Mo3WO8 (Pm-3m) | PBEsol (remark: doubtful: the cells may be in different spin or electronic states, so their differences needn't come from the stated change) | maximum zone-centre vibrational frequency of the computational cell: 626.4 cm⁻¹
Ag2Sb2Se3S3 (Cm) | MACE-MPA-0 (machine-learned potential) | maximum zone-centre vibrational frequency of the computational cell: 318.2 cm⁻¹
CaO₈SrW₂ (I4̄) | r2SCAN+D3(BJ) | maximum zone-centre vibrational frequency of the computational cell: 935.3 cm⁻¹ | energy of mixing ΔE_mix (reference states: SrWO₄ and CaWO₄, both in space group I41/a): 8.695 meV atom⁻¹
Ba₄GeS₇SeSn (P1) | r2SCAN | maximum zone-centre vibrational frequency of the computational cell: 386.9 cm⁻¹ | energy of mixing ΔE_mix (reference states: Ba₄Sn₂SeS₇ and Ba₄Ge₂SeS₇, both in space group P1): 6.731 meV atom⁻¹
Hg4SSe2Te (I-42m) | r2SCAN | maximum zone-centre vibrational frequency of the computational cell: 235.2 cm⁻¹
Cu₂GeSeTe₂ (Cmc2₁) | r2SCAN | maximum zone-centre vibrational frequency of the computational cell: 229.3 cm⁻¹
Ba2SrY4O9 (R3) | r2SCAN | maximum zone-centre vibrational frequency of the computational cell: 639.4 cm⁻¹ | energy of mixing ΔE_mix (reference states: Sr₃Y₄O₉ and Ba₃Y₄O₉, both in space group R3): 12.97 meV atom⁻¹
CaGe₂O₇Zr (C2) | MACE-MPA-0 (machine-learned potential) | maximum zone-centre vibrational frequency of the computational cell: 814.4 cm⁻¹
AsSbSe₃ (C2/m) | r2SCAN+D3(BJ) | maximum zone-centre vibrational frequency of the computational cell: 237.1 cm⁻¹
Ba2CoGe (Cm) | PET-OMat-S (machine-learned potential) | maximum zone-centre vibrational frequency of the computational cell: 198.3 cm⁻¹
BiIn₄Sb₃ (P4̄3m) | PBEsol | maximum zone-centre vibrational frequency of the computational cell: 168.8 cm⁻¹ | energy of mixing ΔE_mix (reference states: InSb and InBi, both in space group F4̄3m): 3.769 meV atom⁻¹
ReO3-type scandium fluoride | r2SCAN | maximum zone-centre vibrational frequency of the computational cell: 652.0 cm⁻¹
ReAl5 (Amm2) | HSE06 | maximum zone-centre vibrational frequency of the computational cell: 447.8 cm⁻¹
FeNi₃ (I4/mmm) | PET-OMat-S (machine-learned potential) | maximum zone-centre vibrational frequency of the computational cell: 273.3 cm⁻¹
Cd₅O₆Zn (P4̄m2) | PBEsol | maximum zone-centre vibrational frequency of the computational cell: 568.4 cm⁻¹
MgO₃Zn₂ (Immm) | HSE06 | maximum zone-centre vibrational frequency of the computational cell: 605.6 cm⁻¹